Computed values

With r2SCAN, we obtain for the Si$_{Zr}$-Sc$_{Zr}$ associate in monoclinic zirconium dioxide (P2$_1$/c, monoclinic) (charge state -1) a QTAIM charge of a single O atom 4.0 Å away from the defect centre of -1.30 e, a QTAIM charge of a single Zr atom 4.3 Å away from the defect centre of 2.65 e, a QTAIM charge of a single O atom 4.4 Å away from the defect centre of -1.30 e, a QTAIM charge of a single O atom 5.2 Å away from the defect centre of -1.35 e, a QTAIM charge of a single Zr atom 5.5 Å away from the defect centre of 2.65 e and a QTAIM charge of a single O atom 6.2 Å away from the defect centre of -1.30 e.

Calculations on Sc on Hf's site next to Ta on Hf's site in monoclinic HfO2 (P21/c) (charge 0, atom: O with 1 Ta at 1.93 Å, 1 Hf at 2.08 Å and 1 Sc at 2.23 Å, 1.9 Å from the defect) with r2SCAN yield a QTAIM atomic charge of O in the ground state of -1.24 e and a Δq$_{Bader}$(O) relative to the pristine bulk of 0.05 e.

With r²SCAN on r²SCAN+rVV10 geometries, we obtain for a surface O atom (bonded to O and 3 Ti; 2.0 Å below the adsorbate-free surface's top heavy atom) beside reacted XeF2 (split into Xe (with no bond to the surface) and 2 × F (on Ti)) on hydroxyl-covered anatase TiO$_2$(001) with a terminal OH density of 4.7 × 10¹⁴ cm⁻² (coverage = 0.78/nm2) (remark: the real surface's full reconstruction is left out; other products may be lower) an atoms-in-molecules (AIM) charge on O in the ground state of -0.69 e and a Bader charge of O with the core hole (hole charge included) of -0.43 e.

Calculations on an O atom (in C6H15O3Ti; bonded to C and Ti) of the adsorbed product of the step O-Ti(OiPr)3* + H2O → O-Ti(OH)(OiPr)2* + iPrOH (earlier: Ti(OiPr)4 binds at O-H and loses OiPr as iPrOH) on non-crystalline InGaZnO$_4$ carrying 6.9 OH per nm² of surface (coverage = 0.86/nm2) with r²SCAN on r²SCAN+rVV10 geometries (remark: one small patch, and a learned potential made the glass; the surface is metastable, as it has a lower form; the product may have lower forms) yield an atoms-in-molecules (AIM) charge on O in the ground state of -1.14 e, a Bader charge of O with the core hole (hole charge included) of -0.70 e and an adsorbate Bader electron gain in the core-hole state (overstates charge transfer) of 0.26.

With r²SCAN on r²SCAN+rVV10 geometries, we obtain for a surface O atom (bonded to 3 La, and to Si of the adsorbate; 0.6 Å above the adsorbate-free surface's top heavy atom) beside reacted SiHCl3 (split into Cl2HSi (on La and O) and Cl (on La)) on bare (0001)-oriented slab of hexagonal La$_2$O$_3$ (coverage = 0.83/nm2) (remark: other products may be lower) an atoms-in-molecules (AIM) charge on O in the ground state of -1.56 e.

Calculations on a surface O atom (bonded to H, and to O of the adsorbate; accepting an H bond from O, donating an H bond to O; 0.5 Å above the adsorbate-free surface's top heavy atom) beside reacted atomic O (turned into HO2 (with OH from the slab, on Si)) on α-quartz-type SiO$_2$(10$\bar{1}$0) with a vicinal silanol density of 7.6 per nm² (coverage = 0.76/nm2) with r²SCAN on r²SCAN+rVV10 geometries (remark: other products may be lower) yield an atoms-in-molecules (AIM) charge on O in the ground state of -0.69 e.

Calculations on the O$_{N}$-B$_{N}$ associate in h-boron nitride (P6$_3$/mmc, hexagonal) (at the measured lattice, charge -1, atom: O with 3 B at 1.44 to 1.59 Å, part of the defect) with r2SCAN yield a QTAIM atomic charge of O in the ground state of -1.63 e.

With r²SCAN on r²SCAN+rVV10 geometries, we obtain for an O atom (bonded to C and Nb; accepting 2 H bonds from O; one of 5 alike) of intact adsorbed Nb(OEt)5 on hydroxylated α-Al$_2$O$_3$(0001) termination with 15.3 μ-OH/nm² (coverage = 0.73/nm2) an atoms-in-molecules (AIM) charge on O in the ground state of -1.20 e, a Bader charge of O with the core hole (hole charge included) of -0.73 e, an adsorbate Bader electron gain in the core-hole state (overstates charge transfer) of 0.13 and a difference between the highest and lowest initial-state O 1s shifts of like atoms of 0.34 eV.

Calculations on an O atom (in Cl2MoO2; bonded to Mo, and to Si of the surface) of reacted MoO2Cl2 (turned into Cl3MoO2 (with Cl from the slab, on Si)) on chlorine-passivated Si$_{0.5}$Ge$_{0.5}$(100)-2×1 surface (one Cl on each dimer atom) (coverage = 0.82/nm2) with r²SCAN on r²SCAN+rVV10 geometries (remark: one random arrangement of the alloy; other products may be lower) yield an atoms-in-molecules (AIM) charge on O in the ground state of -1.31 e.

Calculations on an O atom (bonded to 2 Hf at 2.02 to 2.15 Å and 1 Zr at 2.03 Å; 3.1 Å from the defect's centre; 4.2 Å into the orthorhombic Hf0.5Zr0.5O2 from the electrode's outer plane that the polarization points away from) at Si on Zr's site (3.2 Å into the orthorhombic Hf0.5Zr0.5O2 from the electrode's outer plane that the polarization points away from) in a stack of orthorhombic Hf0.5Zr0.5O2 between TiN(111) electrodes with 5.6 more O per nm² with r2SCAN (remark: one small model of the interface; the oxide has a head-to-head domain wall) yield an oxygen net charge from Bader partitioning of the ground-state density of -1.30 e and an electron gain Δn at the core-hole site (bands within ~1 eV of E$_F$) of 0.00.

Calculations on an O atom (in OS; bonded to S, and to Ti of the surface) of reacted SOCl2 (split into OS (on Ti) and 2 × Cl (on Ti)) on clean TiN(100) slab (coverage = 0.86/nm2) with r²SCAN on r²SCAN+rVV10 geometries (remark: other products may be lower) yield an atoms-in-molecules (AIM) charge on O in the ground state of -1.10 e, a Bader charge of O with the core hole (hole charge included) of -0.73 e and an adsorbate Bader electron gain in the core-hole state (overstates charge transfer) of 0.75.

With r²SCAN on r²SCAN+rVV10 geometries, we obtain for an O atom (in C2H6GaO; bonded to H and Ga, and to Ga of the surface; accepting an H bond from O) of the adsorbed product of the step O-GaEt2* + H2O → O-GaEt(OH)* + C2H6 (earlier: GaEt3 binds at O-H and loses Et as C2H6) on hydroxylated β-Ga$_2$O$_3$(010) (5.8 terminal OH/nm², 5.8 bridging OH/nm²) (coverage = 0.73/nm2) (remark: the product may have lower forms) an atoms-in-molecules (AIM) charge on O in the ground state of -1.29 e, a Bader charge of O with the core hole (hole charge included) of -0.80 e and an adsorbate Bader electron gain in the core-hole state (overstates charge transfer) of 0.25.

Calculations on an O atom (in a molecule with no bond to the surface; bonded to C; accepting an H bond from N, accepting an H bond from O) of intact adsorbed 2,2,6,6-tetramethyl-3,5-heptanedione (enol) on β-Si$_3$N$_4$(0001) termination carrying 6.0 NH$_2$ + 6.0 NH per nm² (coverage = 0.67/nm2) with r²SCAN on r²SCAN+rVV10 geometries yield an atoms-in-molecules (AIM) charge on O in the ground state of -1.19 e.

With r²SCAN on r²SCAN+rVV10 geometries, we obtain for a surface O atom (bonded to 2 H and Zn; donating an H bond to O; 0.6 Å above the adsorbate-free surface's top heavy atom) beside intact adsorbed acetylacetone (enol) on hydroxylated wurtzite ZnO(0001), with 5.6 bridging OH per nm² (coverage 0.92 per nm²) (remark: the slab has an unscreened polarization field; at best metastable, as a reacted form is lower; a bond of the surface opens) an atoms-in-molecules (AIM) charge on O in the ground state of -1.33 e and a Bader charge of O with the core hole (hole charge included) of -1.00 e.

With r2SCAN, we obtain for the Zn$_{Cu}$-Na$_{Cu}$ associate in cuprite copper(I) oxide (charge +1, atom: O with 1 Zn at 1.83 Å, 2 Cu at 1.83 Å and 1 Na at 2.12 Å, 1.8 Å from the defect) a QTAIM atomic charge of O in the ground state of -1.16 e and a Δq$_{Bader}$(O) relative to the pristine bulk of -0.06 e.

Calculations on an O atom (in C4H12O4Ti; bonded to C and Ti; O-C 1.40 Å, O-Ti 1.77 Å) of reacted Ti(OMe)4 (turned into C4H12ClO4Ti (with Cl from the slab, on Si)) on chlorine-passivated Si(100)-2×1 surface with a single Cl on every dimer atom (coverage = 0.85/nm2) with r²SCAN on r²SCAN+rVV10 geometries (remark: other products may be lower) yield an atoms-in-molecules (AIM) charge on O in the ground state of -1.12 e, a Bader charge of O with the core hole (hole charge included) of -0.68 e and an adsorbate Bader electron gain in the core-hole state (overstates charge transfer) of 0.20.

Calculations on a surface O atom (bonded to H and In, and to In of the adsorbate; accepting an H bond from O, donating an H bond to O; 0.9 Å above the adsorbate-free surface's top heavy atom) beside the adsorbed product of the step O-InMe2* + O3 → O-InMe(CH2-OOOH)* (earlier: InMe3 binds at O-H and loses Me as CH4) on (111) facet of In$_2$O$_3$ in the bixbyite structure, hydroxylated to 3.4 bridging OH per nm² (coverage = 0.56/nm2) with r²SCAN on r²SCAN+rVV10 geometries (remark: the product may have lower forms) yield an atoms-in-molecules (AIM) charge on O in the ground state of -1.32 e and a Bader charge of O with the core hole (hole charge included) of -0.84 e.

Calculations on an O atom (in C3H10AlN2O; bonded to C and Al; accepting 2 H bonds from N) of the adsorbed product of the step N-AlMe(OiPr)* + N2H4 → N-Al(OiPr)(NHNH2)* + CH4 (earlier: AlMe2(OiPr) monomer binds at N-H and loses Me as CH4) on AlN(10$\bar{1}$0) with coadsorbed NH$_2$ and H, one on each first-layer Al and N atom, respectively (coverage = 1.08/nm2) with r²SCAN on r²SCAN+rVV10 geometries (remark: the product may have lower forms) yield an atoms-in-molecules (AIM) charge on O in the ground state of -1.37 e, a Bader charge of O with the core hole (hole charge included) of -0.79 e and an adsorbate Bader electron gain in the core-hole state (overstates charge transfer) of 0.14.

Calculations on a surface O atom (bonded to H and 3 Y; 0.2 Å above the adsorbate-free surface's top heavy atom) beside reacted HCl (split into Cl (on Y) and H (on O)) on C-type (bixbyite) Y$_2$O$_3$(111) without adsorbates (coverage = 0.52/nm2) with r²SCAN on r²SCAN+rVV10 geometries (remark: other products may be lower) yield an atoms-in-molecules (AIM) charge on O in the ground state of -1.42 e and a Bader charge of O with the core hole (hole charge included) of -0.85 e.

With r2SCAN, we obtain for the H$_{i}$-Sc$_{Hf}$ associate in HZO (Pc, monoclinic) (polar orthorhombic phase, Hf and Zr in alternate (001) planes, charge 0, atom: O with 1 H at 0.97 Å, 1 Sc at 2.17 Å, 1 Hf at 2.24 Å and 1 Zr at 2.31 Å, 1.0 Å from the defect) a QTAIM atomic charge of O in the ground state of -1.35 e and a Δq$_{Bader}$(O) relative to the pristine bulk of -0.03 e.

Calculations on an O atom (bonded to N, and to Al of the surface) of intact adsorbed NO on adsorbate-free Al (111) facet (coverage = 0.91/nm2) with r²SCAN on r²SCAN+rVV10 geometries (remark: at best metastable, as a reacted form is lower) yield an atoms-in-molecules (AIM) charge on O in the ground state of -0.89 e, a Bader charge of O with the core hole (hole charge included) of -0.58 e and an adsorbate Bader electron gain in the core-hole state (overstates charge transfer) of 0.61.

With r2SCAN, we obtain for the Mg$_{Ti}$-F$_{O}$ associate in antiferrodistortive STO (-1 charge state, O site with O–Ti 1.96 Å ×2 and O–Sr 2.76 Å ×4) an avg. Bader charge (2 O sites, 3.5 Å from defect center) of -1.32 e, a QTAIM charge of a single O atom 3.6 Å away from the defect centre of -1.31 e, a QTAIM charge of a single Ti atom 3.9 Å away from the defect centre of 2.28 e, a QTAIM charge of a single Ti atom 4.0 Å away from the defect centre of 2.28 e and a QTAIM charge of a single O atom 4.9 Å away from the defect centre of -1.27 e.

Calculations on a surface O atom (bonded to H and Ta, and to Ta of the adsorbate; level with the adsorbate-free surface's top heavy atom) beside the adsorbed product of the step O-Ta(NMe2)4* + H2O → O-Ta(NMe2)3(OH)* + HNMe2 (earlier: Ta(NMe2)5 binds at O-H and loses NMe2 as HNMe2) on non-crystalline Ta$_2$O$_5$ carrying 4.7 OH per nm² of surface (coverage = 0.79/nm2) with r²SCAN on r²SCAN+rVV10 geometries (remark: one small patch, and a learned potential made the glass; the surface is metastable, as it has a lower form; the product may have lower forms) yield an atoms-in-molecules (AIM) charge on O in the ground state of -1.26 e and a Bader charge of O with the core hole (hole charge included) of -0.97 e.

Calculations on a surface O atom (bonded to Ge, and to Si of the adsorbate; 0.1 Å above the adsorbate-free surface's top heavy atom) beside the adsorbed product of the step O-H* + SiH(NMe2)3 → O-SiH(NMe2)2* + HNMe2 on dimerized Ge(100) (2×1) fully covered by OH/H pairs, one per dimer, with the OH groups in line along one side of the row (coverage = 0.78/nm2) with r²SCAN on r²SCAN+rVV10 geometries (remark: the product may have lower forms) yield an atoms-in-molecules (AIM) charge on O in the ground state of -1.45 e and a Bader charge of O with the core hole (hole charge included) of -0.86 e.

Calculations on an O atom (bonded to 4 Hf at 2.02 to 2.56 Å; 3.6 Å from the defect's centre; 3.3 Å into the amorphous HfO2 from the electrode's outer plane) at an O vacancy (3.8 Å into the amorphous HfO2 from the electrode's outer plane) in a stack of amorphous HfO2 between Ti3AlC(001) electrodes with r2SCAN (remark: one small model of the interface; the stack's own moments are left out) yield an oxygen net charge from Bader partitioning of the ground-state density of -1.34 e and an electron gain Δn at the core-hole site (bands within ~1 eV of E$_F$) of 0.01.